| Crystal | Symmetry | Functional | Compression modulus [GPa] |
|---|---|---|---|
| K2MgNiF6 | No. 123 | r2SCAN+U | 82 |
| YZr2N3 | P-3m1 | r²SCAN | 230 |
| Nb2SeF14 | No. 14 | r2SCAN+rVV10 | 12 |
| ErMoC2 | No. 62 | r²SCAN | 213 |
| ε-Cu3Sb | - | r²SCAN | 97 |
| CaPd3P | P4/nmm | r²SCAN | 117 |
| Ta5VC6 | No. 12 | r²SCAN | 316 |
| TiNbB2 | No. 38 | r2SCAN+rVV10 | 247 |